We ran r2SCAN+rVV10 on Fe5Al6 (space group Immm, no. 71) and found that its atomic volume is 13.2 Å3/atom. When chalcopyrite copper gallium telluride (temperature: 300) is calculated with DFT-r2SCAN, the highest directional κL at room temperature (r2SCAN) is 11.88 W m-1 K-1, the mean κ_lat at room temperature with no phonon–isotope scattering (r2SCAN phonon BTE) is 12.02 W m-1 K-1, the four-phonon scattering rate of heat-carrying phonons normalized to their total rate at room temperature (Boltzmann equation, r2SCAN functional) is 15.0 %, the thermal-conductivity-weighted median phonon mean free path at room temperature from r2SCAN BTE calculations is 183.7 nm, the κL along a at room temperature (BTE, r2SCAN) is 11.73 W m-1 K-1 and the b-axis κl at room temperature obtained by solving the BTE with the r²SCAN functional is 11.73 W m-1 K-1. Measurements on it find a thermal conductivity of 0.064 W/(cm K) (chalcopyrite). We ran the Boltzmann equation for a metal (on r2SCAN's electron-phonon coupling, with PBEsol's spin-orbit correction) on HfPtAl (space group P-62m) and found that its r2SCAN electron mean free path at room temperature, including any spin-orbit correction is 2.7 nm, its resistivity due to electron-phonon scattering at room temperature is 69.76 μΩ cm, its r2SCAN resistivity of a square wire of width 8 nm at room temperature, including any spin-orbit correction is 36.7 μΩ cm, its Drude relaxation time at room temperature (r2SCAN, with any spin-orbit correction) is 6.6 fs, its r2SCAN electrical resistivity anisotropy ratio (max/min, including any SOC correction) is 5.48 and its minimum over directions of the phonon-limited resistivity ρ at room temperature (r2SCAN, with SOC correction if any) is 31.74 μΩ cm. We ran DFT-r2SCAN on ThOs2Si2 (space group I4/mmm) (wavelength: 800, thickness: 10) and found that its CIE 1976 colour parameter b* is -1, its chroma C* is 3, its flat-surface absorptance averaged over the solar spectrum is 52 %, its T_vis (daylight, 10 nm thick film) is 34 %, its width of the spectral range with hyperbolic behavior is 0.00 eV and its difference in reflectivity between polarization directions at a wavelength of 800 nm is 29 points.